[PBEsol] hexagonal Ni7Cu2 [P-62m], (10-10) slab, 5.9-Å-thick slab: density of electronic states g(E) within roughly 0.2 eV on either side of the Fermi level = 1.639 states/eV per atom, spin polarisation in the vicinity of the Fermi level = -77.34 %, maximum atom-resolved spin moment = 0.787 μB